Within transition-state theory on HSE06-D3(BJ)//r2SCAN+rVV10, the reaction SiH2Cl* → SiHCl* + H* (decomposition of an adsorbed fragment; the group's H moves to a surface Si atom that is three or more bonds from its site, and its Si atom bonds to a surface Si atom that is two bonds from its site) at the two atoms of one dimer (Ge-SiH2Cl and Ge-Cl) on (001)-(2×1) surface of Si, clean away from the reaction site (2.36 nm² surface cell) (remark: r2SCAN+rVV10 missed its lab check on barriers; a lower path may exist; other bonds change too) is found to have a common logarithm of the reaction rate constant over the barrier (s⁻¹) at T = 400 °C of 0.6, a common logarithm of the reaction rate constant over the barrier (s⁻¹) at T = 600 °C of 3.3, a common logarithm of the reaction rate constant over the barrier (s⁻¹) at T = 800 °C of 5.0 and a common logarithm of the reaction rate constant over the barrier (s⁻¹) at T = 1000 °C of 6.1.

Within transition-state theory on ωB97M-V//r2SCAN+rVV10, the reaction O-H* + PO(OMe)3 → O-PO(OMe)2* + MeOH (first ligand exchange) on α-cristobalite SiO2(101) with 4.9 single silanols per nm² (1.63 nm² cell) (remark: r2SCAN+rVV10 missed its lab check on barriers) is found to have a lg(k/s⁻¹), adsorbed state → TS, at 400 °C of -3.2.

The etch step (*Si)3SiH + HF(g) + H2O(g) → (*Si)2SiHF + *SiH + H2O(g) (HF breaking the Si-Si back bond, with H2O as the proton's relay) on Si(111) capped by a monolayer of H, one on each topmost Si (1.15 nm² surface cell) was studied in transition-state theory on r2SCAN+rVV10 (remark: this method missed its lab check on barriers), where its log10 of the rate coefficient in s⁻¹ for crossing the activation barrier from the adsorbed state, 25 °C equals -21.1, its log10 of the rate coefficient in s⁻¹ for crossing the activation barrier from the adsorbed state, 250 °C equals -7.4 and its log10 of the rate coefficient in s⁻¹ for crossing the activation barrier from the adsorbed state, 600 °C equals -0.2.

Within transition-state theory on r2SCAN+rVV10, the reaction N-H* + Zr(NMe2)4 → N-Zr(NMe2)3* + HNMe2 (first ligand exchange) on β-Si3N4(0001), surface coverage 6.0 NH2 nm⁻² and 6.0 NH nm⁻² (1.50 nm² surface cell) (remark: this method missed its lab check on barriers) is found to have a lg(k/s⁻¹), adsorbed state → TS, at 100 °C of 4.7, a lg(k/s⁻¹), adsorbed state → TS, at 200 °C of 6.4, a lg(k/s⁻¹), adsorbed state → TS, at 300 °C of 7.5 and a lg(k/s⁻¹), adsorbed state → TS, at 400 °C of 8.2.

Within transition-state theory on ωB97M-V//r2SCAN+rVV10, the reaction O-H* + TiCl4 → O-TiCl3* + HCl (first ligand exchange) on hydroxylated anatase TiO2(001), with 4.7 terminal OH per nm² (1.28 nm² cell) (remark: r2SCAN+rVV10 missed its lab check on barriers; a more strongly bound state lies off this path; other bonds change too; the products lie above the transition state) is found to have a lg(k/s⁻¹), adsorbed state → TS, at 100 °C of 9.8, a lg(k/s⁻¹), adsorbed state → TS, at 200 °C of 10.4, a lg(k/s⁻¹), adsorbed state → TS, at 300 °C of 10.8 and a lg(k/s⁻¹), adsorbed state → TS, at 400 °C of 11.1.